1. triclinic Ag$_{3}$Cu$_{3}$P$_{2}$S$_{8}$ (space group P1): DFT (r2SCAN) vibrational free energy at 50 K 38 meV atom⁻¹, vibrational free energy at 100 K 34 meV atom⁻¹, vibrational free energy at 200 K 14 meV atom⁻¹, vibrational free energy at 298 K -15 meV atom⁻¹, vibrational free energy at 600 K -146 meV atom⁻¹, vibrational free energy at 1000 K -377 meV atom⁻¹